{"formula": "W(110) + (2×1)-O(3-fold hollow) at θ = 1/2", "case": "HfCl4 adsorbed on a full inhibitor layer of butanethiol (bound by BuSH → C4H9S* + ½ H2; 5.3 per nm²), simulation cell cross-section 1.70 nm²", "xc": "r2SCAN+rVV10", "shortest distance from the molecule's Hf to an inhibitor's H [Å]": 3.02, "height of the precursor's Hf above the undisturbed layer's top heavy atom [Å]": 2.4, "net Bader charge of the adsorbed molecule [e]": 0.01}
{"formula": "clean Cu(111) surface", "case": "HfCl4 adsorbed on a full inhibitor layer of butylsilane (bound by SiH3(nBu) → SiC4H11* + ½ H2; 6.1 per nm²), simulation cell cross-section 1.48 nm²", "xc": "r2SCAN+rVV10", "shortest distance from the molecule's Hf to an inhibitor's H [Å]": 2.88, "height of the precursor's Hf above the undisturbed layer's top heavy atom [Å]": 3.7, "net Bader charge of the adsorbed molecule [e]": 0.00}
{"formula": "bare cubic TaN(100), distorted", "case": "HfCl4 adsorbed on a full inhibitor layer of ethanol (bound by EtOH → C2H5O* + ½ H2; 7.8 per nm²), less one molecule per cell,, simulation cell cross-section 1.54 nm²", "xc": "r2SCAN+rVV10", "remark": "its electronic state is in doubt; the adsorbed precursor has a lower state, perhaps behind a barrier; the ideal slab's distortion is peculiar to this cell", "shortest distance from the molecule's Hf to an inhibitor's H [Å]": 3.35, "height of the precursor's Hf above the undisturbed layer's top heavy atom [Å]": 3.3, "net Bader charge of the adsorbed molecule [e]": -0.01}
{"formula": "bare Pt(111)", "case": "tetrakis(dimethylamido)hafnium adsorbed on a full inhibitor layer of pyridine (bound by pyridine → C5H4N* + ½ H2; 4.2 per nm²), 1.67 nm² cell", "xc": "r2SCAN+rVV10", "shortest distance from the molecule's Hf to an inhibitor's H [Å]": 3.09, "height of the precursor's Hf above the undisturbed layer's top heavy atom [Å]": 3.5, "net Bader charge of the adsorbed molecule [e]": 0.02}
{"formula": "clean Ru(0001) surface", "case": "HfCl4 adsorbed on a full inhibitor layer of 1-octanethiol (bound by OctSH → C8H17S* + ½ H2; 5.7 per nm²), simulation cell cross-section 1.57 nm²", "xc": "r2SCAN+rVV10", "shortest distance from the molecule's Hf to an inhibitor's H [Å]": 2.88, "height of the precursor's Hf above the undisturbed layer's top heavy atom [Å]": 3.5, "net Bader charge of the adsorbed molecule [e]": -0.04}
{"formula": "amorphous HfO2 with 6.7 OH per nm²", "case": "(cyclopentadienyl)trimethoxohafnium adsorbed on a full inhibitor layer of aniline (bound by aniline + OH* → C6H6N* + H2O; 4.2 per nm²), less one molecule per cell,, 1.19 nm² cell", "xc": "r2SCAN+rVV10", "remark": "it binds more strongly between the inhibitors; one patch of a glass that a learned potential made", "shortest distance from the molecule's Hf to an inhibitor's H [Å]": 3.03, "height of the precursor's Hf above the undisturbed layer's top heavy atom [Å]": 0.0, "net Bader charge of the adsorbed molecule [e]": -0.01}
{"formula": "amorphous SiO2 with 4.1 OH per nm²", "case": "HfCl4 adsorbed on a full inhibitor layer of octylphosphonic acid (bound by OctPO3H2 + OH* → PC8H18O3* + H2O; 4.1 per nm²), less one molecule per cell,, 1.45 nm² cell", "xc": "r2SCAN+rVV10", "remark": "it binds more strongly between the inhibitors; one patch of a glass that a learned potential made; the reference layer relaxed to a lower form; the slab has a lower form", "shortest distance from the molecule's Hf to an inhibitor's H [Å]": 2.65, "height of the precursor's Hf above the undisturbed layer's top heavy atom [Å]": -1.7, "net Bader charge of the adsorbed molecule [e]": 0.01}